{"compound": "NaNi2IO6", "space_group": "R3", "system": "(10-11) facet", "method": "r²SCAN+U", "surface energy [J/m²]": 0.9}